Calculated properties

Task: estimate the PET-MAD-S 1.6+D3(BJ) (machine-learned potential) result for GeS2 in P2_1/c, No. 14.
Answer: G_VRH 9.82 GPa, modulus of elasticity (Hill average) 24.46 GPa and Voigt-Reuss-Hill Poisson ratio ν_VRH 0.245
In the lab, GeS2 (amorphous) shows a shear modulus of 8.9 GPa and a Young's modulus of 20 GPa.

Q: What does SCAN+rVV10 give for Mo2STe3 in Pmn2_1, No. 31?
A: The ΔE_f is -0.43 eV atom⁻¹.